crystal & case & method & remark & stable charge state at the VBM of Al₀.₂₅Ga₀.₇₅N [e] & q(EF = E_CBM), Al₀.₂₅Ga₀.₇₅N [e] \\
\hline
an N vacancy near the interface of Si3N4 on the polar faces of Al0.25Ga0.75N & 1.5 Å into the amorphous Si3N4 from interface 1, the metal face, (0001), of Al0.25Ga0.75N against Si3N4, at a site bonded to 1 Ga + 2 Si & HSE06 & one site in one model; shallow levels aren't counted; the defect moves or rebonds away from this site & 1 & -1 \\